Simulation summary

According to HSEsol, Cu8FeGa7O16 (P1) has a mass per unit volume of 5.90 g/cc and a formation energy ΔE$_{cp}$ relative to the most competing phases of 147 meV atom⁻¹.

At the r2SCAN level, Ni2VAl (Fm-3m) shows a mass per unit volume of 6.83 g/cc, a formation energy ΔE$_{cp}$ relative to the most competing phases of 40 meV atom⁻¹, a cohesive energy of 4.79 eV per atom and a DOS at E$_{F}$ of 0.76 per eV per atom.

At the r2SCAN level, Li3DyPd8Sn4 (Pm-3m) shows a mass per unit volume of 9.43 g/cc, a formation energy ΔE$_{cp}$ relative to the most competing phases of 41 meV atom⁻¹ and a DOS at E$_{F}$ of 0.41 per eV per atom.

At the PBEsol level, MgV64Si31C32 (P-6m2) shows a mass per unit volume of 5.33 g/cc, a formation energy ΔE$_{cp}$ relative to the most competing phases of 22 meV atom⁻¹ and a DOS at E$_{F}$ of 0.59 per eV per atom.

At the r2SCAN+rVV10 level, BiSb3Te3 (R-3m) shows a mass per unit volume of 6.90 g/cc, a formation energy ΔE$_{cp}$ relative to the most competing phases of 6 meV atom⁻¹, a cohesive energy of 2.77 eV per atom and a DOS at E$_{F}$ of 0.03 per eV per atom.

At the r2SCAN+rVV10 level, tetragonal ScPd$_{5}$Sn (P4/mmm) shows a mass per unit volume of 9.77 g/cc, a formation energy ΔE$_{cp}$ relative to the most competing phases of 24 meV atom⁻¹, a cohesive energy of 4.98 eV per atom and a DOS at E$_{F}$ of 0.21 per eV per atom.

At the r2SCAN level, V3B4 (Immm) shows a mass per unit volume of 5.51 g/cc, a formation energy ΔE$_{cp}$ relative to the most competing phases of 6 meV atom⁻¹, a cohesive energy of 6.42 eV per atom and a DOS at E$_{F}$ of 0.38 per eV per atom. Experiment gives V3B4 (Immm) a density of 5.43 g/cm³ (orthorhombic, theoretical (X-ray) density).

At the r2SCAN level, rhombohedral Zr$_{2}$Ni$_{3}$Al$_{5}$ (R3m) shows a mass per unit volume of 5.59 g/cc, a formation energy ΔE$_{cp}$ relative to the most competing phases of 44 meV atom⁻¹, a cohesive energy of 4.96 eV per atom and a DOS at E$_{F}$ of 0.44 per eV per atom.

According to r2SCAN+rVV10, TlInS$_{2}$-II (R$\bar{3}$m) has a mass per unit volume of 6.69 g/cc, a formation energy ΔE$_{cp}$ relative to the most competing phases of -27 meV atom⁻¹ and a cohesive energy of 3.50 eV per atom.

According to r2SCAN, triclinic PdHf$_{7}$Zr$_{8}$O$_{32}$ (P1) has a mass per unit volume of 7.96 g/cc, a formation energy ΔE$_{cp}$ relative to the most competing phases of 38 meV atom⁻¹ and a cohesive energy of 7.38 eV per atom.

According to r2SCAN, tetragonal FePd$_{7}$ (I4/mmm) has a mass per unit volume of 11.31 g/cc, a formation energy ΔE$_{cp}$ relative to the most competing phases of 5 meV atom⁻¹, a cohesive energy of 4.27 eV per atom and a DOS at E$_{F}$ of 0.73 per eV per atom.

According to r2SCAN+rVV10, monoclinic Ti$_{8}$ON$_{3}$ (C2/m) has a mass per unit volume of 5.00 g/cc, a formation energy ΔE$_{cp}$ relative to the most competing phases of 20 meV atom⁻¹, a cohesive energy of 6.33 eV per atom and a DOS at E$_{F}$ of 0.86 per eV per atom.